Calculated properties

At the DFT (r2SCAN) level, CaMn2As2 [P-3m1] (start: r²SCAN) shows a r²SCAN bandgap before the G₀W₀ correction of 0.38 eV.